First-principles data

When the reaction cyclo[BBB]* → BBB* on Rh(111) is calculated with r2SCAN+rVV10//rev-vdW-DF2 (remark: not checked against measurements; the slab's lower magnetic state isn't used), the ΔrE for separately adsorbed species is -0.99 eV.